Calculated properties

Crystal  Symmetry  Method  Result
Ni$_{8}$AlSi$_{2}$  Immm  r²SCAN  real part ε$_{1}$ of the complex permittivity for 633 nm light -12; absorptive part ε$_{2}$ of the complex permittivity for 633 nm light 19
RbPbPS4  P212121  r²SCAN+rVV10  principal EFG component V$_{zz}$ at the Rb site 3.99 ×10²¹ V/m²; rubidium electric field gradient (EFG) asymmetry parameter 0.43; magnitude of the Rb quadrupole coupling constant 12.9 MHz; highest NQR transition frequency for Rb 6.64 MHz; principal EFG component V$_{zz}$ at the Pb site 11.0 ×10²¹ V/m²; lead electric field gradient (EFG) asymmetry parameter 0.58